Nb5WC3 [P3m1], neutral Nb-on-W antisite, 36-atom cell, from the pure elements by HSE06 (remark: doubtful: it includes the strain energy of another functional's geometry) => formation energy E_f -1.0 eV
LaO2 [Immm], substitutional zirconium impurity at the lanthanum site, 1 in 10 by r²SCAN+D3(BJ)-ATM => M_tot per cell 1 Bohr magnetons, maximum local spin moment 0.336 Bohr magnetons
Y5SiSe5 [C2/m], (100) surface, 12.1 Å film by HISS (remark: doubtful: it includes the strain energy of another functional's geometry) => specific surface energy 1.3 J m⁻²
Ga4Pd3PtCa2 [C222], substitutional cadmium impurity at the gallium site (site 2 of 3), 1 in 12 by LDA => DOS within ~0.4 eV of E_F 0.446 states/eV per atom
InPd6V [P4/mmm] by WC => DOS within ~0.4 eV of E_F 0.730 states/eV per atom, near-E_F spin polarization 32.80 %, maximum local spin moment 0.650 Bohr magnetons
BiGaCsH [P3m1], neutral hydrogen self-interstitial, 36-atom cell by PBEsol => computed ε(lowest unoccupied) − ε(highest occupied) 0.000 eV
wolframite-type zinc tungstate by DD-RSH-CAM => computed max. energy gap near E_F 5.462 eV, computed ε(lowest unoccupied) − ε(highest occupied) 5.462 eV
CrBaS2 [P4/nmm], (1 0 0) facet, 4.5 Å film by PBEsol => specific surface energy 0.6 J m⁻²